compound & functional & surface energy γ [J/m^2] \\
\hline
cubic thallium monoiodide(310) & r2SCAN+rVV10 & 0.30 \\